{"compound": "Ag2SeO4", "space_group": "Pnma", "method": "r²SCAN", "total magnetic moment per atom [μB per atom]": 0.0}